Crystal & Space group & System & Functional & Remark & Result & experimental value \\
\hline
anduoite (RuAs₂) & - & substitutional Se on the As site (SeAs), 1 in 16 & PET-OMAD-S (machine-learned potential) & - & substitution energy E_sub 0.02 eV & - \\
4H-SiC(10-10) slab & P6₃mc & 10.7 Å film, hydrogen-capped & PBE0@PBE & - & calculated band gap 4.22 eV & bulk SiC (4H, P63mc): band gap = 3.26 eV (300 K) \\
TaNbC2 & R-3m & neutral Ta vacancy, 28-atom cell & PBEsol & - & DOS within ~0.4 eV of E_F 0.289 states/eV per atom & - \\
InGaN₂ & - & slab model of the (11-20) surface, about 8 Å thick (on the ordered crystal's own axes), with Sb for the outermost In & PBEsol & - & average nearest-neighbor distance ⟨d_NN⟩ 1.955 Å; thickness between the outermost atoms 7.272 Å; first-neighbor distance from a substitutional site to the film's host atoms 2.054 Å & - \\
tetragonal TiMoN(100) slab & I-4m2 & 6.4 Å film & LDA & doubtful: it includes the strain energy of another functional's geometry & E_surf 2.39 J/m² & - \\
monoclinic Pb₂SnSiCl₁₂ & C2 & - & PET-OMAD-S+D3(BJ) (machine-learned potential) & - & formation energy per atom -1.14 eV/atom & - \\
tetragonal In₆P₃As₂Sb & P-4m2 & neutral In-on-As antisite (InAs), 24-atom cell, from the pure elements & PBEsol & - & formation energy 1.96 eV & - \\
rhombohedral Ga₄AlP₅(11-20) slab & R3m & 7.6 Å film & PBEsol & - & valence band maximum below the vacuum level 5.49 eV & - \\
trigonal W₄S₇Te & P3m1 & - & LDA & - & calculated maximum bandgap in the neighbourhood of the Fermi energy 0.349 eV; calculated HOMO-LUMO gap 0.349 eV & - \\
monoclinic SbVSe₄ & P2/m & - & PBE+D3(BJ) & - & mean interlayer spacing ⟨d⟩ 5.599 Å & - \\
monoclinic Ga₂AlAs₃ & P2₁ & - & LDA & - & calculated maximum bandgap in the neighbourhood of the Fermi energy 0.727 eV; calculated HOMO-LUMO gap 0.727 eV & - \\
monoclinic HfO2 & P21/c & (010) surface, 7.7 Å film & PBE & - & conduction band minimum below the vacuum level 1.75 eV & HfO2 (phase not stated): electron affinity = 2.5 eV \\
MgGeBr6 & R3 & - & PBE+D3(BJ) & - & conduction-band effective mass 0.59 m0 & - \\
orthorhombic CdZnF₄(010) slab & Cmmm & 14.0 Å film & RPBE & doubtful: it includes the strain energy of another functional's geometry & E_surf 0.21 J/m² & - \\
tetragonal Co₂ZrSi₂(100) slab & I4/mmm & 3.7 Å film & PBEsol & - & average nearest-neighbor distance ⟨d_NN⟩ 2.302 Å; slab thickness d between the centres of the outermost atoms 2.441 Å; shortest interatomic contact 2.205 Å & - \\
hexagonal LaGa₂(10-11) slab & P6/mmm & 5.7 Å film & PBE & doubtful & DOS within ~0.2 eV of E_F 0.313 states/eV per atom & - \\